Computed values

Q: What does SevenNet-l3i5 (machine-learned potential) give for intermetallic TaNbCo$_3$Ni (R3m)?
A: The elastic modulus C$_{44}$ is 67.75 GPa, the ν$_{VRH}$ is 0.352, the longitudinal wave velocity of the polycrystalline aggregate is 5.554 km s⁻¹, the polycrystalline transverse sound velocity is 2.656 km s⁻¹ and the θ$_D$ from elastic constants is 380.5 K.

Task: estimate the HSE06 result for Mg4Bi2O (I4/mmm).
Answer: calculated bandgap energy 0.25 eV